First-principles data

Within HSE06 ΔSCF on r2SCAN geometries, a Zn atom (neighbours O at 1.92, 2.03 and 2.24 Å; H at 1.67 Å; nearest metal Zn at 2.88 Å; 1.67 Å from the defect) at an O vacancy holding one H (charge -1; as H on metal; the missing O was bonded to 2 In and 2 Zn; nearest metals In at 1.5 Å, In at 2.1 Å, Zn at 2.5 Å, Zn at 2.6 Å and Ga at 3.9 Å) in a-InGaZnO4 (low density, 5.24 g/cc) (remark: not checked against measurements; a learned potential made the glass; metals trap two of the electrons, and in HSE06 such forms are almost never as stable as charge +1; without the cell's charged background, about 0.2 eV higher per unit of positive charge) is found to have a Zn 2p chemical shift in binding energy, referenced to the average of all Zn sites in the defect-free film of 0.48 eV.